orthorhombic GaYSi (Imma, no. 74) by r2SCAN -> closest Si–Si contact distance 2.35 Å, nearest-neighbour Ga–Si distance 2.37 Å, nearest-neighbour Y–Si distance 3.06 Å
orthorhombic Co₂Mg₂Sc₅ (Cmce, no. 64) by r2SCAN -> mean atomic volume 20.9 Å³ per atom